Compound; Case; Theory; Remark; Result
a 5-layer stack of BN in Ab Bc Ca Ac Cb stacking; sites lettered from the bottom, anions in capitals; r²SCAN+rVV10; not checked against measurements; "valence band maximum relative to the vacuum above (at K) -5.729 eV; share of the valence band maximum on layer 1 from the bottom 100 %; share of the valence band maximum on layer 2 from the bottom 0.00 %; share of the valence band maximum on layer 3 from the bottom 0.00 %; share of the valence band maximum on layer 4 from the bottom 0.00 %; share of the valence band maximum on layer 5 from the bottom 0.00 %"
parallel-stacked PtS2 (top)/GaS (bottom) bilayer in the AbbA BcA configuration; sites labeled bottom to top, uppercase for anions and lowercase for cations, strained to the same lattice parameter; DFT (LDA); not checked against measurements; "valence band maximum relative to the vacuum above -6.131 eV; conduction band minimum relative to the vacuum above -4.736 eV"